Computed values

1. Ca4AlSi3 (Pmm2): r2SCAN meta-GGA reflection dip wavelength λ$_{dip}$ 390 nm, minimum reflectance of the dip 40 %
2. In$_3$Ni$_2$Mg$_2$ (C2/m): r2SCAN meta-GGA reflection dip wavelength λ$_{dip}$ 520 nm, minimum reflectance of the dip 55 %
3. Al$_6$RhRu$_5$ (Cmmm): r2SCAN meta-GGA reflection dip wavelength λ$_{dip}$ 560 nm, minimum reflectance of the dip 28 %
4. In$_3$ZnSr (I4mm): r2SCAN meta-GGA reflection dip wavelength λ$_{dip}$ 580 nm, minimum reflectance of the dip 58 %
5. Ag$_4$RbCl$_7$ (Immm): r2SCAN+rVV10 reflection dip wavelength λ$_{dip}$ 520 nm, minimum reflectance of the dip 1 %
6. Bi$_2$SnCd (I$\bar{4}$2d): r2SCAN+rVV10 reflection dip wavelength λ$_{dip}$ 660 nm, minimum reflectance of the dip 37 %
7. ordered YTe$_{0.75}$Se$_{0.25}$ (Cmmm): r2SCAN+rVV10 reflection dip wavelength λ$_{dip}$ 440 nm, minimum reflectance of the dip 15 %
8. ZnAuHf$_4$ (P4/mmm): r2SCAN meta-GGA reflection dip wavelength λ$_{dip}$ 520 nm, minimum reflectance of the dip 48 %
9. ordered Mg$_{0.2}$Zn$_{0.8}$ (Cmcm): r2SCAN meta-GGA reflection dip wavelength λ$_{dip}$ 700 nm, minimum reflectance of the dip 81 %
10. Sc6AsSe2S3 (C2/m): r2SCAN meta-GGA reflection dip wavelength λ$_{dip}$ 500 nm, minimum reflectance of the dip 16 %
11. SrMg4In8 (I4/mmm): r2SCAN meta-GGA reflection dip wavelength λ$_{dip}$ 660 nm, minimum reflectance of the dip 75 %
12. AlPdIrZr (F$\bar{4}$3m): r2SCAN meta-GGA reflection dip wavelength λ$_{dip}$ 470 nm, minimum reflectance of the dip 32 %
13. Ga$_6$Mg$_2$La (P6/mmm): r2SCAN meta-GGA reflection dip wavelength λ$_{dip}$ 600 nm, minimum reflectance of the dip 55 %
14. Ta2PdPt6 (C2/m): r2SCAN meta-GGA reflection dip wavelength λ$_{dip}$ 480 nm, minimum reflectance of the dip 54 %
15. AgPtSb (F$\bar{4}$3m): r2SCAN meta-GGA reflection dip wavelength λ$_{dip}$ 490 nm, minimum reflectance of the dip 27 %
16. Au$_6$CaSr$_2$ (P6/mmm): r2SCAN meta-GGA reflection dip wavelength λ$_{dip}$ 420 nm, minimum reflectance of the dip 32 %
17. MgTi5Rh6 (Immm): r2SCAN meta-GGA reflection dip wavelength λ$_{dip}$ 610 nm, minimum reflectance of the dip 43 %
18. Mg2Ir5GaB2 (P4/mbm): r2SCAN meta-GGA reflection dip wavelength λ$_{dip}$ 740 nm, minimum reflectance of the dip 42 %
19. YCaS$_2$ (P4/mmm): r2SCAN meta-GGA reflection dip wavelength λ$_{dip}$ 480 nm, minimum reflectance of the dip 2 %
20. AgY$_6$Te$_3$Se$_2$ (C2/m): r2SCAN+rVV10 reflection dip wavelength λ$_{dip}$ 420 nm, minimum reflectance of the dip 21 %
21. Al$_3$ZnSr (I4mm): r2SCAN meta-GGA reflection dip wavelength λ$_{dip}$ 520 nm, minimum reflectance of the dip 55 %
22. Heusler SnPd$_2$Dy: r2SCAN meta-GGA reflection dip wavelength λ$_{dip}$ 440 nm, minimum reflectance of the dip 23 %
23. Sn$_3$InPd$_4$Y$_2$ (P$\bar{4}$m2): r2SCAN meta-GGA reflection dip wavelength λ$_{dip}$ 420 nm, minimum reflectance of the dip 37 %
24. RuYLa$_2$ (Cmcm): r2SCAN meta-GGA reflection dip wavelength λ$_{dip}$ 650 nm, minimum reflectance of the dip 53 %
25. CoCu$_6$O$_8$ (Fm$\bar{3}$m): r2SCAN+U reflection dip wavelength λ$_{dip}$ 640 nm, minimum reflectance of the dip 15 %
26. GaPd$_3$Sr$_4$ (Pmm2): r2SCAN meta-GGA reflection dip wavelength λ$_{dip}$ 420 nm, minimum reflectance of the dip 39 %
27. FeNbTi$_2$ (P4/mmm): r2SCAN meta-GGA reflection dip wavelength λ$_{dip}$ 460 nm, minimum reflectance of the dip 53 %
28. GdAs (Fm$\bar{3}$m): r2SCAN+rVV10 reflection dip wavelength λ$_{dip}$ 440 nm, minimum reflectance of the dip 33 %
29. Mg2Pd5Ag (I4/mmm): r2SCAN meta-GGA reflection dip wavelength λ$_{dip}$ 710 nm, minimum reflectance of the dip 54 %
30. Nb4Ru7Ge6 (Im-3m): r2SCAN meta-GGA reflection dip wavelength λ$_{dip}$ 440 nm, minimum reflectance of the dip 55 %
31. Sn$_2$RhBa (Cmcm): r2SCAN meta-GGA reflection dip wavelength λ$_{dip}$ 610 nm, minimum reflectance of the dip 36 %
32. ScLa$_3$Ba$_3$Te$_8$ (R$\bar{3}$m): r2SCAN+rVV10 reflection dip wavelength λ$_{dip}$ 410 nm, minimum reflectance of the dip 24 %